We ran PBE0-D3(BJ)//ωB97X-D3(BJ) on the addition reaction MoOCl<sub>4</sub> + SiH<sub>4</sub> → MoH(SiH<sub>3</sub>O)Cl<sub>4</sub> in the gas phase (remark: not checked against measurements; a species has a lower, rearranged form) and found that its reaction enthalpy at 298 K is 0.6 kJ/mol.
We ran RPBE on intact Ga–O bond near the amorphous HfO<sub>2</sub>/amorphous InGaZnO<sub>4</sub> interface (1.4 Å into the amorphous InGaZnO4 from interface 1, total charge 0, reaction: among the atoms of Ga-O + HF, a step that breaks Ga-O, In-O, In-O, In-O, In-F, In-O, In-O, Zn-O, Zn-O, O-Hf, O-Hf and Hf-O and forms Ga-F, Ga-O, Ga-O, Ga-O, In-O, In-O, In-O, In-O, Zn-O, O-Hf, Hf-O, Hf-O and Hf-H) (remark: one path at one site in one model; may include a change elsewhere in the stack; not checked against measurements) and found that its reaction energy (final less initial state) is 1.07 eV.
We ran detailed balance with unit sticking on RPBE//rev-vdW-DF2 on AlFI2 adsorbed on Al/Co-terminated CoAl(110) (remark: the same calculation in rev-vdW-DF2 missed its lab check on binding energies; an adsorbate has partly split; some starts fell apart, so it may be short-lived) and found that its log10 of the desorption rate constant in s⁻¹ (200 °C) is -4.9, its log10 of the desorption rate constant in s⁻¹ (300 °C) is -1.1 and its log10 of the desorption rate constant in s⁻¹ (400 °C) is 1.6.
When a superlattice of alternating rutile TiO<sub>2</sub> and GeO<sub>2</sub> layers in the (001) orientation (1 and 1 cation planes in turn, stress-free, space group Cmmm) is calculated with r2SCAN+rVV10 (remark: not checked against measurements), the mean bond length of Ti is 1.944 Å, the shortest bond of Ti is 1.929 Å, the effective coordination number of Ti is 6, the largest displacement of Ti from its ideal site is 0.00 Å, the mean bond length of Ge is 1.899 Å and the shortest bond of Ge is 1.894 Å.
When the reaction C<sub>4</sub>F<sub>10</sub>(g) + e⁻ → C<sub>2</sub>F<sub>5</sub>⁺(g) + C<sub>2</sub>F<sub>5</sub>⁻(g) + e⁻ (parent molecule: decafluorobutane) is calculated with PBE0-D3(BJ)//ωB97X-D3(BJ) (remark: not checked against measurements), the thermochemical threshold energy at 0 K is 11.09 eV.
When the gas-phase reaction Zn(NHMe)2 → ZnH(NHMe) + HN=CH2 is calculated with transition-state theory on r2SCAN-D4//PBE0-D3(BJ) (remark: not checked against measurements), the log10 of the high-pressure rate constant in s⁻¹ (200 °C) is -5.6, the log10 of the high-pressure rate constant in s⁻¹ (300 °C) is -2.3 and the log10 of the high-pressure rate constant in s⁻¹ (400 °C) is 0.0.
When 3.12 cat.% Y + 3.12 cat.% Sc co-doped tetragonal HfO<sub>2</sub> (P42/nmc) with compensating O vacancies on 1.56% of O sites (σ = 0, single SQS configuration, Hf<sub>30</sub>YScO<sub>63</sub>) is calculated with LDA (remark: the same calculation in r2SCAN+rVV10 missed its lab check; the tetragonal cell is distorted, and is tetragonal only on average), the mean static permittivity (at fixed strain) is 35.0, the lowest principal static permittivity (at fixed strain) is 20.6, the middle principal static permittivity (at fixed strain) is 36.6 and the highest principal static permittivity (at fixed strain) is 47.7.
We ran optB88-vdW//rev-vdW-DF2 on the reaction cyclo[C(CH)CCHCHCH]* → CHCCHCHCHC* on Pt(111) (remark: the same calculation in rev-vdW-DF2 missed its lab check) and found that its activation barrier from the adsorbed reactant is 1.01 eV.
When an O atom (bonded to 1 In and 2 Ga; 3.85 Å from the defect) at interstitial H (charge -1; as H on metal; nearest metals In at 1.7 Å, Zn at 3.0 Å, Ga at 3.2 Å, Zn at 3.4 Å and Zn at 3.5 Å) in non-crystalline InGaZnO<sub>4</sub> formed by cooling at 270 kelvin per picosecond is calculated with HSE06 on r2SCAN geometries (remark: such values missed their lab check; a learned potential made the glass; usually not the lowest form at this charge), the quadrupole coupling C_Q of ¹⁷O is 5.63 MHz.
When bis(ethylcyclopentadienyl)ruthenium adsorbed on a full inhibitor layer of aniline (bound by aniline + OH* → C6H6N* + H2O; 3.6 per nm²) on OH-terminated wz-CoO(0001), 5.7 bridge-bonded OH per nm², a model for cobalt's native oxide (10 Pa gas pressure, 1.40 nm² cell) is calculated with transition-state theory on r2SCAN+rVV10 (remark: not checked against measurements; with estimated vibrations), the log10 of the equilibrium fractional coverage by the intact molecule, ignoring reactions (250 °C) is -7.9.
We ran rev-vdW-DF2 on gaseous In2(C8H18As)2(Et)4 (C8H18As has SMILES CC(C)(C)[As-]C(C)(C)C) (from the crystal with space group P2/c, 2 formula units per primitive cell) and found that its dipole moment is 0.00 D, its mean In-C bond length is 2.216 Å and its mean In-As bond length is 2.743 Å.
We ran transition-state theory on rev-vdW-DF2//r2SCAN+rVV10 on the reaction O-[C4H12NSi]* + MoOF4 → O-MoOF3* + [C4H12NSi]F at a full inhibitor layer of bis(dimethylamino)dimethylsilane (bound by SiMe2(NMe2)2 + H* → SiC4H12N* + C2H7N; 2.1 per nm²) on a-SiO<sub>2</sub> with a surface OH coverage of 4.1 per nm² (10 Pa gas pressure, 1.45 nm² cell) (remark: not checked against measurements; one patch of a glass that a learned potential made; the slab has a lower form; with estimated vibrations) and found that its log10 of the net rate per site in s⁻¹, ignoring competing reactions (250 °C) is -12.4, its log10 of the net rate per site in s⁻¹, ignoring competing reactions (400 °C) is -9.8 and its log10 of the net rate per site in s⁻¹, ignoring competing reactions (550 °C) is -8.2.
When the reaction SiH3CH3(g) → SiH2CH3* + H* (dissociative adsorption) at the two atoms of one dimer (bare Si and bare Si) on clean Si(001)-2×1, strained by −1.5% in its plane (2.29 nm² cell) is calculated with r2SCAN+rVV10 (remark: this method missed its lab check on barriers), the activation barrier (from the adsorbed state) is 0.29 eV, the transition-state energy (relative to the separated reactants) is -0.29 eV and the reverse barrier is 2.03 eV.
We ran rev-vdW-DF2 on the reaction Al(CH3)3* → Al(CH3)2* + CH3* on Al-terminated θ-CuAl2(001) and found that its Al-C distance in the transition state (breaking bond) is 2.66 Å, its magnitude of the transition state's imaginary frequency (rigid slab) is 103 cm-1, its net Bader charge on the adsorbate in the transition state is -0.43 e and its zero-point correction to the forward barrier is 0.01 eV.
When polar orthorhombic ZrO<sub>2</sub> doped with 6.25% Al (cation-site basis) with both compensating (1.56%) and uncompensated (1.56%) vacancies on the O sites (fully relaxed (zero stress), one Zr<sub>30</sub>Al<sub>2</sub>O<sub>62</sub> SQS realization, single ferroelectric domain, Voigt axes 1 ∥ long lattice vector and 3 ∥ P counted from fluorite) is calculated with LDA (remark: not checked against measurements), the piezoelectric constant e33 is -1.36 C/m², the piezoelectric constant e31 is -0.58 C/m², the piezoelectric constant e32 is -1.39 C/m², the piezoelectric constant e15 is -0.13 C/m² and the piezoelectric constant e24 is 0.99 C/m².
We ran HSE06 on a V_Ga + 2H complex near the amorphous Al<sub>2</sub>O<sub>3</sub>/amorphous InGa<sub>3</sub>Zn<sub>2</sub>O<sub>8</sub> interface (in the amorphous InGa<sub>3</sub>Zn<sub>2</sub>O<sub>8</sub>, 2.2 Å away from interface 1) (remark: one site in one model; this method missed its lab check) and found that its isotropic O-17 hyperfine coupling of the atom with the most spin (charge state +3) is -41.8 MHz.
When Ni-site W at the [1-10] symmetric tilt Σ3 (112) grain boundary in CsCl-type NiAl (on a Ni site at a distance of 2.4 Å from the grain boundary plane, 1 solute atom per 0.80 nm² of boundary) is calculated with r2SCAN (remark: not checked against measurements), the segregation energy from a substitutional site in bulk NiAl (negative if bound) is -0.17 eV.
When the gas-phase dissociative electron attachment e⁻ + TaF2(OH) → TaF2 + OH⁻ is calculated with ωB97M-V//ωB97X-D3(BJ) (remark: not checked against measurements; a ground state's spin is unsure), the thermochemical threshold energy at 0 K is 3.99 eV.
When CCHCHC(C)C adsorbed on Ir(211) is calculated with optB88-vdW//rev-vdW-DF2 (remark: the same calculation in rev-vdW-DF2 missed its lab check), the formation energy (against CH4(g) and H2(g)) is 6.60 eV.
When the reaction Li* + F* + Hhfac(g) → Li(hfac)* + HF(g) at a top Li atom (originally bonded to 5 F) on (100) facet of LiF (A = 1.18 nm² per surface cell) is calculated with RPBE//r2SCAN+rVV10 (remark: not checked against measurements), the reaction energy of the ligand's uptake is 1.11 eV.
We ran RPBE + dilute-defect thermodynamics with r2SCAN vibrations on Si on the Rh site (Si<sub>Rh</sub>) in Rh<sub>2</sub>Si (#62) (crystallographic site, multiplicity 4, oriented site-symmetry symbol .m., lowest-energy form of this kind found) (remark: not checked against measurements) and found that its log10 of the equilibrium concentration per lattice site at 400 °C (stoichiometric crystal) is -16.8, its log10 of the equilibrium concentration per lattice site at 400 °C (0.2 at.% excess Rh) is -24.1 and its log10 of the equilibrium concentration per lattice site at 400 °C (0.2 at.% excess Si) is -2.8.
We ran harmonic transition-state theory on r2SCAN+rVV10//rev-vdW-DF2 on I atom transfer from adsorbed SiI<sub>3</sub>OCH(CH<sub>3</sub>)<sub>2</sub> to the Si-terminated C54-TiSi<sub>2</sub>(111) surface, leaving SiI<sub>2</sub>OCH(CH<sub>3</sub>)<sub>2</sub>* (remark: the same calculation in rev-vdW-DF2 missed its lab check on barriers) and found that its log10 of the forward rate constant in s⁻¹ (200 °C) is 9.0, its log10 of the forward rate constant in s⁻¹ (300 °C) is 9.7, its log10 of the forward rate constant in s⁻¹ (400 °C) is 10.1, its log10 of the backward rate constant in s⁻¹ (300 °C, per site at unit coverages) is -0.8 and its log10 of the reaction probability per collision from the gas (300 °C) is -2.0.
We ran r2SCAN on r2SCAN+rVV10 geometries on reacted EtSH (split into C2H5S (on In) and H (on O)) on bare (111) surface of cubic bixbyite In<sub>2</sub>O<sub>3</sub> (surface coverage 0.56 nm⁻²) (remark: other products may be lower) and found that its shift of the vacuum level by the adsorbate (relative to the adsorbate-free surface) is -0.42 eV.
We ran rev-vdW-DF2 on the reaction MoI3* → MoI2* + I* on Mo(321) (remark: this method missed its lab check; a bond is so stretched that an adsorbate may be little more than its pieces) and found that its activation barrier from the adsorbed reactant is 0.05 eV.